When the (010) face of Cs2Cd2SPo2 (space group C2/m) (11.8 Å film) is calculated with r2SCAN, the conduction band minimum below the vacuum level is 2.87 eV.